formula  space group  system  method  remark  result
HfZrO4  Pc  Sc on Hf's site next to Sc on Hf's site, polar orthorhombic phase, Hf and Zr in alternate (001) planes, charge 0  DFT (r2SCAN)  such values missed their lab check  initial-state O 1s binding-energy shift from the perfect crystal (one atom 0.9 Å from the defect's centre) 2.52 eV; initial-state O 1s binding-energy shift from the perfect crystal (one atom 1.7 Å from the defect's centre) 2.35 eV; initial-state O 1s binding-energy shift from the perfect crystal (one atom 2.0 Å from the defect's centre) -0.23 eV; initial-state O 1s binding-energy shift from the perfect crystal (one atom 2.6 Å from the defect's centre) -0.17 eV; initial-state O 1s binding-energy shift from the perfect crystal (one atom 2.7 Å from the defect's centre) -0.11 eV; initial-state O 1s binding-energy shift from the perfect crystal (one atom 2.9 Å from the defect's centre) -0.21 eV
amorphous SiO$_2$ surface at a coverage of 4.1 OH per nm²  -  C atom (in C2H6NZr; bonded to 3 H and N; one of 2 alike) of the adsorbed product of the step O-H* + (O)2Zr(NMe2)2* → (O)3Zr(NMe2)* + HNMe2 (earlier: Zr(NMe2)4 binds at O-H and loses NMe2 as HNMe2, then the grafted group loses NMe2 as HNMe2 to another O-H), adsorbed at a surface density of 0.69 × 10¹⁴ per cm²  r2SCAN ΔSCF on r2SCAN+rVV10 geometries  its lab check passed, but had no case like this; one small patch, and a learned potential made the glass; the surface is metastable, as it has a lower form; the product may have lower forms  core-level C 1s binding energy (from the vacuum level of the adsorbate-free surface, calibrated to one measured line) 291.47 eV